We ran rev-vdW-DF2 on CH<sub>2</sub>OH on CH<sub>2</sub>CHCH<sub>2</sub>-precovered Rh(111) (3.0 CH<sub>2</sub>CHCH<sub>2</sub>/nm²) (in-plane cell area 1.01 nm²) and found that its shortest C–Rh bond length between adsorbate and surface is 2.06 Å, its shortest O–Rh bond length between adsorbate and surface is 2.27 Å, its carbon–hydrogen bond length in the adsorbate is 1.10 Å, its carbon–oxygen bond length in the adsorbate is 1.46 Å and its oxygen–hydrogen bond length in the adsorbate is 0.98 Å.